cubic zinc selenide (110) on top of cubic antiperovskite K$_3$OI(100) / r2SCAN+rVV10 / ideal work of separation (W$_{sep}$): 0.678 J/m^2 / minimum atom–atom distance between film and substrate: 1.84 Å / interface dipole barrier: 1.87 eV
tetragonal titanium trialuminide (001) on top of titanium disilicide (010) [Cmcm], coincidence cell 2 / r2SCAN+rVV10 / ideal work of separation (W$_{sep}$): 3.49 J/m^2 / minimum atom–atom distance between film and substrate: 2.48 Å / contact potential V$_c$: -0.901 eV
P4mm BaTiO3(110) on Imma SiB3(110) / r2SCAN+rVV10 / ideal work of separation (W$_{sep}$): 1.95 J/m^2 / minimum atom–atom distance between film and substrate: 1.42 Å / interface dipole barrier: -1.56 eV
P63/mmc Co(0001) on P6/mmm LaGa2(0001) / r2SCAN+rVV10 / ideal work of separation (W$_{sep}$): 3.42 J/m^2 / minimum atom–atom distance between film and substrate: 2.52 Å / contact potential V$_c$: 0.743 eV
Fm-3m PbF2(111) on P63/mmc LaSeF(10-12), fit 2 / r2SCAN+rVV10 / ideal work of separation (W$_{sep}$): 0.987 J/m^2 / minimum atom–atom distance between film and substrate: 2.29 Å / interface dipole barrier: -0.270 eV
V(110) on Ti2N(110) (anti-rutile structure) / r2SCAN+rVV10 / separation work: 4.15 J/m^2 / work of adhesion (capped at twice the metal surface energy): 4.15 J/m^2 / equilibrium wetting angle θ$_{eq}$: 65.2 deg / interlayer distance at the interface: 1.21 Å
trigonal samarium oxysulfide (0001) on top of orthorhombic perovskite barium titanate (100) / r2SCAN+rVV10 / ideal work of separation (W$_{sep}$): 1.46 J/m^2 / minimum atom–atom distance between film and substrate: 1.81 Å / interface dipole barrier: -0.619 eV
triclinic Fe$_3$Al$_2$Si$_3$(001) on top of rhombohedral KHoS$_2$(0001) / r2SCAN+rVV10 / ideal work of separation (W$_{sep}$): 0.507 J/m^2 / minimum atom–atom distance between film and substrate: 2.41 Å / interface dipole barrier: 3.46 eV